Q: What does r²SCAN give for CuNi3ScB (space group P6/mmm)?
A: The Sc 3d PDOS at EF (states/eV/Sc atom) is 0.69, the Ni 3d PDOS at EF (states/eV/Ni atom) is 0.35, the Cu 3d PDOS at EF (states/eV/Cu atom) is 0.15 and the B 2p PDOS at EF (states/eV/B atom) is 0.28.

Q: What does r2SCAN+rVV10 give for ordered IrTeBr0.5Cl0.5 (space group Pmm2)?
A: The Ir 5d PDOS at EF (states/eV/Ir atom) is 0.058, the Te 5s PDOS at EF (states/eV/Te atom) is 0.005, the Te 5p PDOS at EF (states/eV/Te atom) is 0.051, the Br 4p PDOS at EF (states/eV/Br atom) is 0.039 and the Cl 3p PDOS at EF (states/eV/Cl atom) is 0.014.

Q: What does r²SCAN give for Ir3HfSc2Ge3 (space group Amm2)?
A: The Sc 3d PDOS at EF (states/eV/Sc atom) is 0.48, the Hf 5d PDOS at EF (states/eV/Hf atom) is 0.59, the Ir 5d PDOS at EF (states/eV/Ir atom) is 0.31, the Ge 4s PDOS at EF (states/eV/Ge atom) is 0.010 and the Ge 4p PDOS at EF (states/eV/Ge atom) is 0.19.

Q: What does r²SCAN give for Cd2OSe (space group Pnma)?
A: The Cd 4d PDOS at EF (states/eV/Cd atom) is 0.001, the O 2p PDOS at EF (states/eV/O atom) is 0.001 and the Se 4p PDOS at EF (states/eV/Se atom) is 0.020.